According to r2SCAN (VASP), O2 on the W(110) surface with 1/2 monolayer of preadsorbed oxygen has a O2 dissociation barrier of 0.00 eV, a O2 dissociative adsorption energy of -7.48 eV and a work function before O2 arrives of 5.22 eV.

At the r²SCAN level, a Σ5(210) grain boundary in Cu (second structure) with C at interstitial site 2 and O substituted at the loose site shows a segregation energy per defect of -0.806 eV, a boundary energy of 0.202 J/m², an excess volume of 0.898 Å and a specific resistance of 0.5129 fΩ m².

According to r2SCAN (VASP, relaxed), Sn_Si at the a-Ti0.50Si0.50/Si contact (sample 10, plane 1, site 3, neighbours: 2 Ti, 3 Si) has a segregation energy from the bulk of -0.296 eV, a shift of the electron barrier of -0.0288 eV and a volume added by the dopant of 9.69 Å³.

At the a tunnelling model on r2SCAN (our DFT code, on VASP's structure) level, S for Si in plane 5 (site 4, with 4 Si as neighbours) at a contact of amorphous Ti0.50(Si,Ge)0.50 on Si0.5Ge0.5, wide sample 5 shows a log10 of the contact resistivity in Ω cm² of -9.29.

At the PET-MAD (a learned potential) level, O* on the Al monolayer of Al/Os/Pd(111) shows a O adsorption energy at 1/4 ML of -5.41 eV, a O adsorption energy from 1/4 to 1/2 ML of -5.28 eV, a O adsorption energy from 1/2 to 1 ML of -6.18 eV and a upright O vibration at 1/4 ML of 408 cm⁻¹.

According to r2SCAN (our DFT code, on a learned potential's structure, coarse mesh), the Ru(10-15) GB with C_i at site 2, C_Ru at the large-volume site and S_Ru at the small-volume site has a segregation energy per defect of -1.03 eV.

According to PET-MAD (a learned potential, unrelaxed), the P-for-Ge substitution at plane 5, site 8 (1 Ge + 3 Si coordination) in wide sample 3 of the a-Ti0.50(Si,Ge)0.50-on-Si0.5Ge0.5 contact has a segregation energy from the bulk of -0.0843 eV.

According to PET-MAD (a learned potential), a Σ = 3 (111) boundary in tungsten with S_W at the site of small free volume has a segregation energy per defect of -3.09 eV, a boundary energy of -0.481 J/m² and an excess volume of 0.907 Å.

At the r2SCAN (CP2K, on a learned potential's structure) level, the Ru (11-21) grain boundary with substitutional S at both the loose and tight sites shows a specific resistance of 1.005 fΩ m².

According to r2SCAN (VASP, four layers), oxygen on a monolayer of Tc on W on Tc(0001) at +5% strain has a O adsorption energy at 1/4 ML of -4.17 eV, a O adsorption energy from 1/4 to 1/2 ML of -4.08 eV, a O adsorption energy from 1/2 to 1 ML of -2.88 eV, a change in work function at 1/4 ML of 0.091 eV and a upright O vibration at 1/4 ML of 486 cm⁻¹.

According to PET-MAD (a learned potential), a Σ11(113) grain boundary in Mo with its tight atom taken out has a segregation energy per defect of -2.64 eV, a boundary energy of 1.78 J/m² and an excess volume of 0.202 Å.

According to HSE06, B hopping along Si⁰-Si¹⁺-O at a Si(001)/SiO2 interface, model A (entry 29: Si-Si 2.37 Å, Si-O-Si 141°) at -1.2% strain has a formation energy relative to the atom in crystalline Si of 2.69 eV, an energy change in the hop of -0.839 eV and a migration barrier of 0.253 eV.

At the r²SCAN level, a Σ17(410) grain boundary in Mo (structure 2) with C at interstitial sites 1 and 2 and substitutional O at the tight site shows a segregation energy per defect of -2.26 eV, a boundary energy of -0.32 J/m², an excess volume of 0.545 Å and a specific resistance of 1.183 fΩ m².

At the r2SCAN (our DFT code, unrelaxed) level, the B-for-Si substitution at plane 3, site 1 (4-fold coordinated by Si) in a-Ti0.50Si0.50-on-Si contact sample 20 shows a segregation energy from the bulk of -0.295 eV and a shift of the electron barrier of 0.648 eV.

According to PET-MAD (a learned potential), the Ru (10-14) GB (configuration 2, 3× supercell) with a vacancy at its compressed site has a segregation energy per defect of -1.31 eV, a boundary energy of 1.77 J/m² and an excess volume of 0.266 Å.

According to PET-MAD (a learned potential), oxygen on a monolayer of Tc on Ru(0001) at +4% strain has a O adsorption energy at 1/4 ML of -4.72 eV, a O adsorption energy from 1/4 to 1/2 ML of -4.43 eV, a O adsorption energy from 1/2 to 1 ML of -4.09 eV and a upright O vibration at 1/4 ML of 511 cm⁻¹.

According to PET-MAD (a learned potential), the migration of germanium along the 124° Si(IV)-O-Si(IV) bridge (no. 10) in model G of amorphous SiO2 has an energy change in the hop of -0.228 eV and a migration barrier of 0.785 eV.

At the PET-MAD (a learned potential) level, a (10-11) grain boundary in Ru with O in hole 1 and O for its tight atom shows a segregation energy per defect of -0.963 eV, a boundary energy of -1.94 J/m² and an excess volume of 1.80 Å.

According to r2SCAN (VASP, relaxed), sample 8 of the Si/amorphous Ti0.50Si0.50 junction with Si replaced by Se at site 13 of the film (neighbour shell of 6 Ti and 1 Si) has a segregation energy from the bulk of -2.03 eV, a shift of the electron barrier of 0.0342 eV and a volume added by the dopant of 3.34 Å³.

According to PET-MAD (a learned potential), the Ir Σ11(113) GB with Cl substituted at its most open site has a segregation energy per defect of -2.08 eV and an excess volume of 2.89 Å.

According to r2SCAN (CP2K, on a learned potential's structure), the Si⁴⁺–O–Si⁴⁺ diffusion path of phosphorus (charge state +1) across site 5 (Si–O–Si = 125°) in a-SiO2 structure A has an energy change in the hop of 0.0769 eV and a migration barrier of 2.14 eV.

According to PET-MAD (a learned potential), the Mo Σ3(110) twist GB with one substitutional S at the open site and another at the compressed site has a segregation energy per defect of -1.33 eV and an excess volume of 1.08 Å.

According to LDA (SIESTA, on a learned potential's structure, single-ζ), the C-doped Mo Σ5(310) GB (interstitial site 1) has a specific resistance of 1.525 fΩ m².

According to HSE06 (VASP), chemisorbed oxygen on Sc(0001) has a O adsorption energy at 1/4 ML of -6.74 eV, a O adsorption energy from 1/4 to 1/2 ML of -6.68 eV, a O adsorption energy from 1/2 to 1 ML of -6.60 eV and a change in work function at 1/4 ML of -0.26 eV.

At the r2SCAN (VASP, relaxed) level, the In-for-Si substitution at plane 2, site 2 (4-fold coordinated by Si) in a-Ti0.50Si0.50-on-Si contact sample 10 shows a segregation energy from the bulk of -0.807 eV, a shift of the electron barrier of 0.261 eV and a volume added by the dopant of 6.29 Å³.

According to PET-MAD (a learned potential), oxygen chemisorbed on a one-atom-thick iridium overlayer on osmium on the (0001) face of ruthenium at -3 percent strain has a O adsorption energy at 1/4 ML of -2.26 eV, a O adsorption energy from 1/4 to 1/2 ML of -1.96 eV, a O adsorption energy from 1/2 to 1 ML of -0.555 eV and a upright O vibration at 1/4 ML of 517 cm⁻¹.

According to a tunnelling model on r2SCAN (VASP, relaxed), sample 3 of the Si/amorphous Ni0.50Si0.50 junction with Si replaced by P at site 10 of the film (neighbour shell of 7 Ni and 2 Si) has a log10 of the contact resistivity in Ω cm² of -8.82.

According to PET-MAD (a learned potential), the O-to-O jump of Be across the Ge dopant replacing Si⁴⁺ in amorphous SiO2 model E (site 141, Si-O-Si bond angles of 164° and 120°) has a formation energy relative to the atom in crystalline Si of -0.035 eV and a migration barrier of 0.913 eV.

According to PET-MAD (a learned potential), the W Σ3(112) GB with interstitial F (site 1) and substitutional Si (large-volume site) in a 2× supercell has a segregation energy per defect of -1.40 eV and an excess volume of 0.955 Å.

At the r²SCAN level, a Σ3(111) boundary in molybdenum containing an interstitial oxygen impurity at site 1 shows a segregation energy per defect of -2.49 eV, a boundary energy of -0.249 J/m², an excess volume of 0.465 Å and a specific resistance of 0.9167 fΩ m².

According to r2SCAN (VASP, relaxed), the Ga-for-Si substitution at plane 3, site 3 (4-fold coordinated by Si) in a-Ti0.50Si0.50-on-Si contact sample 1 has a segregation energy from the bulk of -0.691 eV, a shift of the electron barrier of 0.309 eV and a volume added by the dopant of -1.32 Å³.

According to HSE06, Sb migration along the Si⁰-Si¹⁺-O path at the Si(111)/SiO2 interface (model A, entry 40: Si-Si bond length 2.33 Å, Si-O-Si bond angle 140°) under +4.2% strain (remark: the structure didn't stay intact) has an energy change in the hop of 0.767 eV and a migration barrier of 1.58 eV.